trigonal ZrSn2S3Se3 (P3m1) by r2SCAN (remark: doubtful: it includes the strain energy of another functional's geometry) => E_f -0.88 eV/atom
tetragonal Be2Zn3S4Se (I-4m2), applied [100]–[001] shear of +2.4% by evGW0@r²SCAN => calculated minimum vertical band gap 4.305 eV
orthorhombic SrCO3 (Imm2) by vdW-DF-C09 => softest optical mode frequency at q = 0 (negative if unstable) 76.21 cm^-1
rhombohedral Ag2PbGeCl6 (R3) by LDA (remark: doubtful: it includes the strain energy of another functional's geometry) => E_f -0.83 eV/atom